amorphous SiO2 with 4.1 OH per nm², reaction [C2H3O2]* + Ru(EtCp)2 → EtCp* + [C2H3O2]Ru(EtCp) (Ru(EtCp)2 = bis(ethylcyclopentadienyl)ruthenium) at a full inhibitor layer of acetic acid (bound by AcOH + OH* → C2H3O2* + H2O; 3.4 per nm²), 1.45 nm² cell, gas at 10 Pa by transition-state theory on ωB97M-V//r2SCAN+rVV10 (remark: not checked against measurements; from a constrained structure, not a true saddle; one patch of a glass that a learned potential made; the slab has a lower form; with estimated vibrations) → log10 k_fwd (k_fwd in s⁻¹, adsorbed reactant) at 250 °C -22.2